According to DFT (PBEsol), In2Ni4SbSn (Pm) (constrained to the Cu4In2SnSb lattice) has a computed band gap of 0.00 eV.
At the mBEEF level, Se5Ta (Cmcm) ((100) plane strained biaxially by -1%) shows a density of states N(E) averaged over approximately E_F ± 0.4 eV of 0.322 states/eV per atom.
At the PET-OMat-S (machine-learned potential) level, HfMo3N2 (P4mm) shows a bulk elastic modulus of 260 GPa.
According to r2SCAN meta-GGA, Pb2GeO4 (P21/c) has a computed lowest direct band-gap energy E_dir of 3.178 eV.
At the HSE06 hybrid DFT level, Br2I4K2Nb (I4/mmm) (remark: doubtful: a missing or small moment may come from starting with too little spin, or none) shows a computed band gap of 0.00 eV.
According to HSEsol, Ba2PtIrSb2 (P-6m2) has a computed band gap of 0.00 eV.
At the DFT (PBEsol) level, F6Re (R-3) (constrained to the MnF6 lattice) shows a density of states N(E) averaged over approximately E_F ± 0.2 eV of 0.945 states/eV per atom, a DOS spin polarization near E_F of 99.91 % and a highest spin moment of any atom of 0.832 Bohr magnetons.
At the BEEF-vdW level, fluorite-type Al2Pt (Fm-3m) (under uniaxial strain of -1% in the [111] direction) shows a density of states N(E) averaged over approximately E_F ± 0.2 eV of 0.398 states/eV per atom, an average band velocity magnitude at E_F of 9.940 10⁵ m/s, an energy difference ΔE with respect to the unstrained lattice of 0.781 meV per atom and a stress along the uniaxial loading direction (positive for tension) of -1.302 GPa.